dimolybdenum carbide (Mo2C) (space group Pbcn, #60), N bound to the Mo vacancy, N coordinated to 5 Mo, host C in off-lattice positions / DFT (r2SCAN) / Bader charge on N: -1.44 e / nitrogen atomic volume V from Bader partitioning: 10.4 Å3